At the r²SCAN+U level, SrWF5 (C2/c) shows an average QTAIM charge of Sr of 1.75 e, an average QTAIM charge of W of 2.24 e and an average QTAIM charge of F of -0.80 e. At the r²SCAN+rVV10 level, KNaNbBr6 (P-31c) shows an average QTAIM charge of K of 0.85 e, an average QTAIM charge of Na of 0.87 e, an average QTAIM charge of Nb of 2.00 e and an average QTAIM charge of Br of -0.62 e. According to r²SCAN+U, LiMnPO4 (Cmcm) has an average QTAIM charge of Li of 0.91 e, an average QTAIM charge of Mn of 1.60 e, an average QTAIM charge of P of 3.86 e and an average QTAIM charge of O of -1.59 e. At the r2SCAN meta-GGA level, Ni2Si (P-62m) shows an average QTAIM charge of Ni of -0.22 e and an average QTAIM charge of Si of 0.44 e.